{"formula": "•Si≡O3 center with Br added close to the SiO2/4H-SiC{0001} interface", "case": "4.6 Å into a-SiO2 from interface 1, SiO2/4H-SiC(0001) (Si face)", "xc": "HISS", "remark": "one site in one model; shallow levels aren't counted; a lower structure may be missing", "thermodynamically stable charge state over the entire 4H-SiC band gap [e]": 0.00}